Calculated properties

Compound & Symmetry & System & Functional & Remark & Result \\
\hline
(100) CuUC$_{2}$ surface & P4/nmm, No. 129 & film thickness 3.5 Å & PBEsol+SOC & - & surface energy γ 2.27 J m-2 \\
AlW$_{4}$Se$_{8}$ & F$\bar{4}$3m, No. 216 & Br substituting for Se (4-fold site), on 1 of 16 sublattice sites & hybrid DFT (HSE06) & - & average DOS within approximately ±0.4 eV of the Fermi level 0.242 states/eV per atom \\
LuCu2O4 & I41/a & - & MGGAC & - & average DOS within approximately ±0.4 eV of the Fermi level 0.227 states/eV per atom; DOS spin polarization near E$_{F}$ 98.69 %; maximum site-projected spin moment 0.369 μ_B \\
ZnAu$_{4}$PdMg$_{2}$ & P4/mmm, No. 123 & In substituting for Au, on 1 of 16 sublattice sites & HSE12s & doubtful & average DOS within approximately ±0.4 eV of the Fermi level 0.235 states/eV per atom \\